DFT results

beta-Y2Si2O7
functional: DFT (PBEsol)
mean distance from Si to its 4 nearest neighbours: 1.638 Å

CaCuP (P6_3/mmc)
functional: DFT (PBEsol)
volume: 17.9 Å³/atom